{"formula": "RbP", "sg": "Pnma", "xc": "r²SCAN+rVV10", "density of states at the Fermi level [per eV per atom]": 0.30}
{"formula": "CaAu10Sn", "sg": "Pmmm", "xc": "r2SCAN", "ε2^inter(0.5 eV)": 89, "ε2^inter(0.75 eV)": 67, "ε2^inter(1 eV)": 40, "ε2^inter(1.25 eV)": 30, "ε2^inter(1.5 eV)": 19, "ε2^inter(2 eV)": 11}